Simulation summary

Ni randomly substituted for Al in Al (space group Fm-3m) (12.0 per 100 lattice sites) was studied in DFT (PBEsol), where its density equals 3.39 g/cm^3 and its volumetric strain with respect to the ideal crystal with an equal number of sites (error bar of at least 0.5 percentage points) equals -7.0 %.
Within DFT (PBEsol), a 6-atom Bi cluster on clean beta-phase Mo2N(001) (lowest form found, unreacted with the surface) (remark: the same calculation in r2SCAN+rVV10 missed its lab check; a larger cell may hold a lower, longer shape) is found to have an energy per atom to break the cluster up completely into isolated adatoms on the surface of -0.37 eV, a ΔE for detaching one adatom to infinite separation on the surface of -0.36 eV, a mean adsorption energy per atom relative to free atoms (positive = exothermic) of 4.11 eV, a dissociation energy into adsorbed 4-atom and 2-atom clusters of 0.74 eV and a dissociation energy into adsorbed 3-atom and 3-atom clusters of 0.49 eV.
Be/Hf co-substituted wurtzite GaN with cation-site fractions of 4.17% Be and 4.17% Hf (stress-free, one quasi-random Ga44Be2Hf2N48 cell) was studied in hybrid DFT (HSE06) (remark: not checked against measurements), where its squared thickness-mode coupling factor k_t² equals 1.9 %.
Within r2SCAN on a learned potential's geometries, an extra N atom in amorphous Ti35Al15N50 (mean over cells) (remark: an unconverged hop may be higher; exchange with the host's own atoms wasn't searched, and may be easier; a learned potential made the glass) is found to have a mean jump length a along the easiest percolation path of 1.5 angstrom.
P on Si's site next to Si on Hf's site in HfSiO4 (space group I41/amd) (in its lowest form at each charge) was studied in DD-r2SCAN (remark: not checked against measurements), where its lowest principal elastic dipole moment at charge +1 and EF = Ev (positive sign: defect expands the lattice) equals -26.0 eV, its middle principal elastic dipole moment at charge +1, Fermi level at VBM (sign convention: positive expands the crystal) equals -20.5 eV and its largest principal elastic dipole component, q = +1, Fermi level referenced to and set at the VBM (positive sign for lattice dilation) equals -4.6 eV.
Within PBEsol on r2SCAN geometries, an extra Ir atom in amorphous ZnSnO3 (charge +3, mean over cells) (remark: not checked against measurements; a learned potential made the glass; an electronic state is unsure; a saddle is unconfirmed) is found to have an activation barrier for moving 10 Å from the ground-state site of 3.63 eV.
An iridium substitutional on silicon (Ir_Si) in zincblende Si0.5Ge0.5 (an ordered alloy, net spin 0 μB at charge +1 and 1 μB at charge 0) was studied in DFT (r2SCAN) (remark: such values missed their lab check), where its structural relaxation energy of the q = +1 state from the atomic positions of the q = 0 state equals 0.09 eV, its SHR in charge state +1, from the geometry of charge state 0 equals 6.9, its effective mode energy in charge state +1, one-dimensional +1/0 configuration coordinate equals 13 meV, its structural relaxation energy of the q = 0 state from the atomic positions of the q = +1 state equals 0.03 eV, its SHR in charge state 0, from the geometry of charge state +1 equals 2.5 and its effective mode energy in charge state 0, one-dimensional +1/0 configuration coordinate equals 12 meV.
The reaction Ge-Se + HBr → Ge-Br + H-Se of one molecule with one Ge-Se bond in amorphous GeSe2 (at one 2.51 Å bond picked as typical, with the attacked Ge bonded to 3 Se and 1 Ge, and the leaving Se to 3 Ge at angles of 105° and 111° to the bond) was studied in rev-vdW-DF2 on r2SCAN+rVV10 geometries (remark: the same calculation in r2SCAN+rVV10 missed its lab check on reaction energies; a learned potential made the glass), where its E(product) − E(empty glass) − E(free molecule) equals -0.07 eV.